DFT results

PET-MAD-S 1.6 (machine-learned potential) gives cubic perovskite strontium titanium trioxide (biaxial ε<sub>∥</sub> = -1%, (111) plane) an energy relative to the unstrained cell of 2.779 meV/atom and a mean in-plane stress, positive in tension of -3.780 GPa.